Simulation summary

Task: estimate the HSE06 ΔSCF on r²SCAN+rVV10 geometries result for a surface Hf atom (bonded to 5 O and F, and to N of the adsorbate; 3.3 Å below the adsorbate-free surface's top heavy atom) beside intact adsorbed SiMe3(NMe2) on amorphous HfO2 with 6.7 F per nm² (coverage 0.84 per nm²) (remark: its lab check passed, but had no case like this; one small patch, and a learned potential made the glass; the surface is metastable, as it has a lower form; less sure for a transition metal in a compound).
Answer: EB(Hf 4f7/2) − EB(substrate Hf 4f7/2) 0.67 eV

Q: What does PBEsol ΔSCF on r²SCAN+rVV10 geometries give for a Hf atom (in C10H10ClHf; bonded to Cl and 10 C, and to O of the surface) of the adsorbed product of the step O-H* + HfCp2Cl2 → O-Hf(C5H5)2Cl* + HCl on (101) surface of α-cristobalite SiO2 with a single-silanol density of 4.9 nm⁻² (coverage 0.61 per nm²) (remark: not checked against measurements; the product may have lower forms; less sure for a transition metal in a compound)?
A: The core-level Hf 4f7/2 binding-energy shift (relative to Hf bonded to 2 Cl and 10 C in gaseous HfCp2Cl2) is 0.10 eV.

Q: What does r²SCAN ΔSCF on r²SCAN+rVV10 geometries give for a Hf atom (in Br3Hf; bonded to 3 Br, and to 4 N of the surface) of the adsorbed product of the step N-H* + HfBr4 → N-HfBr3* + HBr on β-Si3N4(0001) with 6.0 NH2 and 6.0 NH per nm² (coverage 0.67 per nm²) (remark: not checked against measurements; the product may have lower forms; less sure, as electrons probably drifted into a level that the hole pulls down; less sure for a transition metal in a compound)?
A: The Hf 4f7/2 binding energy shift relative to Hf bonded to 4 Br in gas-phase HfBr4 is -3.61 eV and the Hf 4f7/2 final-state shift (screening part only) vs. Hf bonded to 4 Br in HfBr4(g) is -1.15 eV.

Task: estimate the PBEsol ΔSCF on r²SCAN+rVV10 geometries result for a Hf atom (bonded to 4 N, and to 2 Si of the surface) of intact adsorbed Hf(NMe2)4 on bare C54-TiSi2(001) (coverage 0.64 per nm²) (remark: not checked against measurements; the thin slab distorts; the surface is metastable, as it has a lower form; less sure for a transition metal in a compound).
Answer: core-level Hf 4f7/2 binding-energy shift (relative to Hf bonded to 4 N in gaseous Hf(NMe2)4, after adding the adsorbate-free surface's work function) -0.89 eV

Task: estimate the PBEsol ΔSCF on r²SCAN+rVV10 geometries result for a Hf atom (bonded to 4 N, and to O of the surface) of intact adsorbed Hf(NMe2)4 on clean MgO(100) (coverage 0.71 per nm²) (remark: not checked against measurements; less sure for a transition metal in a compound).
Answer: Hf 4f7/2 binding energy shift relative to Hf bonded to 4 N in gas-phase Hf(NMe2)4 -0.17 eV

Task: estimate the PBEsol ΔSCF on r²SCAN+rVV10 geometries result for a Hf atom (in ClHf; bonded to Cl, and to 3 O of the surface) of the adsorbed product of the step O-H* + (O)2HfCl2* → (O)3HfCl* + HCl (earlier: HfCl4 binds at O-H and loses Cl as HCl, then the grafted group loses Cl as HCl to another O-H) on hydroxylated α-Al2O3(0001), with 15.3 bridging OH per nm² (coverage 0.73 per nm²) (remark: not checked against measurements; the product may have lower forms; less sure for a transition metal in a compound).
Answer: Hf 4f7/2 binding energy shift relative to Hf bonded to 4 Cl in gas-phase HfCl4 -4.02 eV

Q: What does PBEsol ΔSCF on r²SCAN+rVV10 geometries give for a Hf atom (in Cl3Hf; bonded to 3 Cl, and to 3 O of the surface) of the adsorbed product of the step O-H* + HfCl4 → O-HfCl3* + HCl on (111) surface of TiN with a full oxygen overlayer where the next nitrogen layer would lie and hydrogen on every third oxygen atom (coverage 1.08 per nm²) (remark: not checked against measurements; an idealized termination; the product may have lower forms; less sure for a transition metal in a compound)?
A: The Hf 4f7/2 binding energy shift relative to Hf bonded to 4 Cl in gas-phase HfCl4, with the work function of the adsorbate-free surface added is -3.93 eV.

Q: What does RPBE ΔSCF on r²SCAN+rVV10 geometries give for a Hf atom (in Cl3Hf; bonded to 3 Cl, and to 4 Si and 3 Co of the surface) of reacted HfCl4 (split into Cl3Hf (on Co and Si) and Cl (on Co and Si)) on adsorbate-free CoSi2(111) cut to expose an intact Si-Co-Si sandwich layer (coverage 0.91 per nm²) (remark: not checked against measurements; other products may be lower; less sure for a transition metal in a compound)?
A: The Hf 4f7/2 binding energy shift relative to Hf bonded to 4 Cl in gas-phase HfCl4, with the work function of the adsorbate-free surface added is -3.33 eV.

Q: What does HSE06 ΔSCF on r²SCAN+rVV10 geometries give for a Hf atom (bonded to 12 C) of gaseous bis(cyclopentadienyl)dimethylhafnium (HfCp2Me2) (isolated molecule) (remark: its lab check passed, but lacked some of these elements; less sure for a transition metal in a compound)?
A: The Hf 4f7/2 binding energy shift relative to Hf bonded to 4 Cl in gas-phase HfCl4 is -3.49 eV.

Task: estimate the PBEsol ΔSCF on r²SCAN+rVV10 geometries result for a Hf atom (in Cl3Hf; bonded to 3 Cl, and to Si of the surface) of the adsorbed product of the step Si-H* + HfCl4 → Si-HfCl3* + HCl on Si(100)-(2×1):H with H–Si–Si–H dimers (coverage 0.85 per nm²) (remark: not checked against measurements; the product may have lower forms; less sure, as electrons probably drifted into a level that the hole pulls down; less sure for a transition metal in a compound).
Answer: Hf 4f7/2 binding energy shift relative to Hf bonded to 4 Cl in gas-phase HfCl4 -2.58 eV

Q: What does r²SCAN ΔSCF on r²SCAN+rVV10 geometries give for a Hf atom (bonded to 4 F, and to 2 Cu of the surface) of intact adsorbed HfF4 on bare Cu(111) (coverage 1.14 per nm²) (remark: not checked against measurements; less sure for a transition metal in a compound)?
A: The Hf 4f7/2 binding energy shift relative to Hf bonded to 4 F in gas-phase HfF4, with the work function of the adsorbate-free surface added is -3.83 eV, the initial-state contribution to ΔCEBE(Hf 4f7/2) w.r.t. Hf bonded to 4 F in an isolated HfF4 molecule, with the work function φ of the adsorbate-free slab added is -0.52 eV and the screening contribution to the Hf 4f7/2 binding energy shift with respect to Hf bound to 4 F in gaseous HfF4, with the work function of the adsorbate-free surface added is -3.31 eV.

Q: What does r²SCAN ΔSCF on r²SCAN+rVV10 geometries give for a Hf atom (in C6H18HfN3; bonded to 3 N, and to 2 O of the surface) of the adsorbed product of the step O-H* + Hf(NMe2)4 → O-Hf(NMe2)3* + HNMe2 on AlN(10-10) with one OH on each surface Al atom and one H on each surface N atom (coverage 1.08 per nm²) (remark: not checked against measurements; the surface is metastable, as it has a lower form; the product may have lower forms; less sure for a transition metal in a compound)?
A: The Hf 4f7/2 binding energy shift relative to Hf bonded to 4 N in gas-phase Hf(NMe2)4 is -0.48 eV, the initial-state part of the Hf 4f7/2 shift (relative to Hf bonded to 4 N in gaseous Hf(NMe2)4) is 0.21 eV and the final-state (screening) part of the Hf 4f7/2 shift (relative to Hf bonded to 4 N in gaseous Hf(NMe2)4) is -0.69 eV.